Calculated properties

| Compound | System | Theory | Remark | ¹¹⁵In isotropic hyperfine coupling constant [MHz] | Principal value of A(¹¹⁵In) with the smallest magnitude [MHz] | Principal value of A(¹¹⁵In) with the second-largest magnitude [MHz] | ¹¹⁵In HFCC (largest-magnitude principal component) [MHz] |
|---|---|---|---|---|---|---|---|
| amorphous oxide with a metal composition of In:Ga:Zn = 2:1:1 | In atom (neighbours O at 2.08, 2.10, 2.18, 2.25, 2.30 and 2.55 Å; nearest metal Ga at 3.11 Å; 2.35 Å from the defect) at an O vacancy with one H 2.4 Å away (charge 0; as H on metal; the missing O was bonded to 1 In and 2 Ga; the metals nearest to the vacant site are In at 1.8 Å, In at 2.4 Å, Ga at 2.6 Å, Zn at 3.0 Å and Ga at 3.5 Å) | HSE06 on r²SCAN geometries | not checked against measurements; a learned potential made the glass; this method's Ga and In couplings were 30 to 70% too small in two measured radicals; the isotropic part lacks core polarization; this form is never the stable one in HSE06 | 5.8 | -1.8 | -4.5 | 23.7 |
| low-density amorphous InGaZnO₄ (5.24 g/cm³) | In atom (neighbours O at 2.09, 2.14, 2.15, 2.19, 2.25 and 2.36 Å; nearest metal Ga at 2.97 Å; 5.24 Å from the defect) at an O vacancy holding one H (charge 0; as H on metal; the missing O was bonded to 1 In and 2 Zn; nearest metals Zn at 1.6 Å, Zn at 2.0 Å, In at 2.1 Å, Zn at 3.8 Å and In at 4.0 Å) | r2SCAN | not checked against measurements; a learned potential made the glass; it may ionize in a larger cell; this method's Ga and In couplings were 30 to 70% too small in two measured radicals; the isotropic part lacks core polarization; this form is never the stable one in HSE06 | 269 | 266 | 267 | 275 |
| a-In-Zn-O (cation ratio In:Zn = 2:1) | In atom (neighbours O at 2.10, 2.13, 2.14, 2.14 and 2.15 Å; nearest metal Zn at 3.07 Å; 4.04 Å from the defect) at an O vacancy with one H 2.6 Å away (charge 0; as H on metal; the missing O was bonded to 3 In and 1 Zn; the metals nearest to the vacant site are In at 1.8 Å, Zn at 1.9 Å, In at 2.2 Å, In at 2.7 Å and In at 3.4 Å) | LAK on r²SCAN geometries | not checked against measurements; a learned potential made the glass; the structure isn't a minimum in HSE06; it may ionize in a larger cell; the isotropic part lacks core polarization; this form is never the stable one in HSE06 | 58.4 | 58.0 | 58.1 | 59.2 |